Calculated properties

Formula; Symmetry; System; Method; Density of states within about 0.2 eV of the Fermi level [states/eV per atom]; Energy relative to the unstrained cell [meV/atom]; Mean in-plane stress, positive in tension [GPa]
SnCd4Se4Te; R3m; (0001) plane strained biaxially by +0.8%; DFT-r2SCAN; 0.126; 0.802; 0.786